* LiCu2PS4 [I-42m]: HSE06 theoretical E_gap 2.86 eV
* tetragonal Ge3 Se4 [I4̄2m, no. 121]: HSE06 theoretical E_gap 0.00 eV
* orthorhombic barium palladium sulfide (BaPdS₂) [Cmcm, no. 63]: r²SCANh theoretical E_gap 1.13 eV
* trigonal intermetallic Mn₂Co₃Al [P3̄m1, no. 164]: r2SCAN theoretical E_gap 0.00 eV
* hexagonal magnesium platinum oxide (Mg₂Pt₃O₈) [P6₃mc, no. 186]: HSE06 theoretical E_gap 2.92 eV
* hexagonal titanium molybdenum nitride (TiMoN₂) [P6̄m2, no. 187]: r2SCAN theoretical E_gap 0.00 eV
* CsDyCdSe3 [Cmcm]: HSE06 (remark: 4f levels left out) theoretical E_gap 3.12 eV [experiment: band gap 2.51 eV (single crystal, (001) face)]
* monoclinic magnesium titanium nitride (MgTi₄N₅) [C2/m, no. 12]: r2SCAN theoretical E_gap 0.00 eV
* tetragonal Ga4 Sb2 Sn1 Te1 [I4̄2m, no. 121]: HSE06 theoretical E_gap 0.66 eV
* monoclinic Al3 Na1 O11 Si3 [P2₁/c, no. 14]: HSE06 theoretical E_gap 5.24 eV
* monoclinic barium aluminum selenide (BaAl₄Se₇) [Pc, no. 7]: evGW0 theoretical E_gap 4.38 eV
* orthorhombic lutetium ruthenium germanide (LuRuGe) [Pnma, no. 62]: r2SCAN theoretical E_gap 0.00 eV
* trigonal Cd3 Se1 Te2 [P3m1, no. 156]: HSE06 theoretical E_gap 1.14 eV
* Cd2TiO4 [Fd-3m]: HSE06 theoretical E_gap 3.93 eV
* cubic barium iron uranium oxide (Ba₂FeUO₆) [Fm3̄m, no. 225]: HSE06 theoretical E_gap 2.80 eV
* tetragonal ordered PtSe₀.₂₅S₀.₇₅ [P4̄m2, no. 115]: GW (G0W0 from HSE06) theoretical E_gap 1.70 eV
* orthorhombic cadmium beryllium selenide (CdBe₂Se₃) [Fdd2, no. 43]: r2SCAN theoretical E_gap 2.90 eV
* tetragonal cesium silver fluoride (Cs₃AgF₆) [I4/mmm, no. 139]: HSE06 theoretical E_gap 2.06 eV
* monoclinic potassium lithium cadmium oxide (KLiCdO₂) [C2/m, no. 12]: HSE06 theoretical E_gap 2.80 eV
* triclinic Li₂C₆H₄O₈S₂·4H₂O [P1̄, no. 2]: HSE06 theoretical E_gap 4.30 eV
* CdSbP [C2]: G0W0 with spin-orbit coupling theoretical E_gap 0.71 eV
* monoclinic cesium calcium bromide (Cs₂Ca₃Br₈) [C2/m, no. 12]: r²SCAN+rVV10 theoretical E_gap 5.03 eV
* BeGeAsP [Cc]: HSE06 theoretical E_gap 1.37 eV
* tetragonal intermetallic MgRuSn₄ [I4/mcm, no. 140]: r²SCAN+rVV10 theoretical E_gap 0.00 eV